Simulation summary

| compound | case | theory | electron affinity χ [eV] |
|---|---|---|---|
| SnSeO4 | sheet | optB88-vdW | 4.72 |